Calculated properties

W3Mo2 [Fmmm], (010) surface, 8.9 Å film by DFT (LDA) => work function φ 5.0 eV
(110)-oriented Rh5Sc4Zr surface [#123], 6.8 Å film by DFT-HSE06 => work function φ 4.1 eV
VPd [Pnma], (100) surface, 9.2 Å film by DFT-PBEsol => work function φ 4.7 eV
(100)-oriented Au2Ba5Rh surface [#55], 9.0 Å film by DFT-PBEsol => work function φ 2.3 eV
ScZn3Zr, slab model of the (010) surface, about 13 Å thick (on the ordered crystal's own axes), with Er for the outermost Sc by DFT-PBEsol => work function φ 2.7 eV
(10-10)-oriented Ag3CaSr2 surface [#164], 13.9 Å film by DFT-r2SCAN => work function φ 2.7 eV
AgIn2Ni2, slab model of the (0001) surface, about 10 Å thick (on the ordered crystal's own axes), with Al for the outermost In by DFT (LDA) => work function φ 4.5 eV
(001)-oriented rock-salt chromium nitride surface, 6.1 Å film by DFT-r2SCAN (remark: not the ground state) => work function φ 3.9 eV
NbV2C2 [R-3m], (11-20) surface, 6.0 Å film by DFT-PBEsol => work function φ 3.7 eV
MoS3SeSn [#12], two-dimensional (2D) nanosheet, 1 layer by v2-sregTM (remark: doubtful) => work function φ 5.7 eV
(100)-oriented AgCuLa2 surface [#31], 4.7 Å film by DFT-HSE06 => work function φ 2.9 eV
AsNbSe5 [#11], two-dimensional (2D) nanosheet, 2 layers by rev-vdW-DF2 => work function φ 4.9 eV
(010)-oriented CuLa3Pt surface [#12], 8.1 Å film by DFT-PBEsol => work function φ 3.0 eV
(001)-oriented MoO6V2 surface [#136], 8.2 Å film by DFT-PBEsol => work function φ 4.3 eV
(010)-oriented In2MgSr8 surface [#71], 9.6 Å film by r2SCAN+D3(BJ) => work function φ 2.5 eV
ScRh4Ga3 [R-3m], (10-10) surface, 3.7 Å film by DFT-r2SCAN => work function φ 4.3 eV